Calculated properties

zinc-blende GaP (space group F-43m), (110) surface, 5.8 Å film; GGA-PBEsol; surface energy γ: 0.92 J/m²; vs lab value: surface energy 1.5 J/m² (single crystal, (110) face, indentation bend fracture)